{"formula": "Co2RuZnN", "sg": "P4/mmm", "xc": "r2SCAN+SOC", "Co orbital magnetic moment (spin quantization axis along c) [Bohr magnetons]": 0.024}
{"formula": "Bi2Cu5B4O14", "sg": "P-1", "case": "at 300 K", "xc": "DFT-r2SCAN", "lattice thermal conductivity κL in the a direction [W m-1 K-1]": 2.2, "lattice thermal conductivity along the b axis [W m-1 K-1]": 2.3, "lattice thermal conductivity along [001] [W m-1 K-1]": 2.3}
{"formula": "Cmc21 Bi2SiO5(100) on R-3 MnTiO3(01-12)", "xc": "r2SCAN+rVV10 with HSE06 band edges", "remark": "this method missed its lab check", "conduction band offset (film relative to the substrate) [eV]": -0.76}
{"formula": "a-(Al2O3)0.312(SiO2)0.347(GeO2)0.264(La2O3)0.076", "xc": "r2SCAN+U with HSE06's shift", "remark": "a learned potential made the glass", "computed Tauc gap [eV]": 5.669, "index of refraction (n) for 633 nm light": 1.683}
{"formula": "CeYCu2Si2", "sg": "P-3m1", "xc": "DFT-r2SCAN", "Ce 5d orbital occupancy per atom": 2.2, "centroid of the occupied Ce 5d PDOS (EF = 0) [eV]": -2.47, "Ce 4f orbital occupancy per atom": 1.1, "centroid of the occupied Ce 4f PDOS (EF = 0) [eV]": -0.30, "Y 4d orbital occupancy per atom": 2.0, "centroid of the occupied Y 4d PDOS (EF = 0) [eV]": -2.68}
{"formula": "MgCu2", "sg": "Fd-3m", "measured": "Debye temperature = 336 K (C15, from elastic constants)", "xc": "DFT-r2SCAN", "longitudinal velocity of sound [km s⁻¹]": 5.13, "vT [km s⁻¹]": 2.61, "Debye temperature TD [K]": 360}
{"formula": "rhombohedral BaTiO3(11-20)/InGaN2(100) [wurtzite (11-20)] interface", "xc": "r2SCAN+rVV10", "interface dipole (ID) [eV]": -1.46}
{"formula": "V6Zn", "sg": "R-3", "xc": "r2SCAN+SOC", "magnetocrystalline anisotropy energy per unit volume [MJ/m³]": -0.076, "MCA energy [meV per magnetic atom]": -0.0074}